formula & symmetry & case & functional & remark & result \\
\hline
4H-SiC & - & boron-oxygen pair (B_Si–O_C), 4H polytype, charge 0, spin 1/2, on the hexagonal site of C and the quasi-cubic site of Si, about Cs symmetry, nucleus: Si with 4 C at 1.88 to 1.90 Å, 2.64 Å from the atom with the most spin, mean of 2 alike & DFT-HSE06 & the isotropic part lacks core polarization & ²⁹Si HFC A_xx (principal value of smallest magnitude) -39.2 MHz; intermediate-magnitude principal value of the ²⁹Si hyperfine tensor -40.0 MHz; ²⁹Si A-tensor eigenvalue of greatest magnitude -44.7 MHz \\
free-standing 2H-WTe₂ monolayer with F at the Te site & - & - & DFT-HSE06 & such sites, shapes and spins missed their lab check & net spin magnetic moment (q = -1) 0.0 μ_B; nearest-neighbour F–W distance in charge state -1 2.21 Å; Q_B(F) at q = -1 -0.77 e; net spin magnetic moment (q = -2) 1 μ_B; nearest-neighbour F–W distance in charge state -2 2.15 Å; Q_B(F) at q = -2 -0.76 e \\
InGaZnO4 & P2/m & Hf on In's site, Ga and Zn ordered in rows, charge +1, on the In site with 6 O at 2.17 to 2.23 Å & DFT-r2SCAN & - & average partial charge from Bader analysis of 3 oxygen atoms 2.1 Å away from the defect center -1.31 e; average partial charge from Bader analysis of 2 oxygen atoms 2.2 Å away from the defect center -1.31 e; average partial charge from Bader analysis of 2 oxygen atoms 2.3 Å away from the defect center -1.32 e; average partial charge from Bader analysis of 2 zinc atoms 3.3 Å away from the defect center 1.34 e; Bader partial charge q on one gallium atom lying 3.3 Å from the defect center 1.93 e; average partial charge from Bader analysis of 2 indium atoms 3.3 Å away from the defect center 1.94 e \\
AlAs & - & interstitial hydrogen, charge +1, Cs but nearly C3v symmetry, local vibrational mode: the highest of 6, mainly a stretch of As-H & HSE06 at r²SCAN's lattice & rough, as the stretch pulls hard on its neighbours & harmonic vibrational frequency (64-site supercell, single k-point) 2121 cm^-1 \\